Simulation summary

When CaIrAl$_{2}$ [Pnma] is calculated with r2SCAN, the CIE L* is 75, the a* is 1, the b* (CIELAB color) is 4 and the CIELAB chroma C* is 4.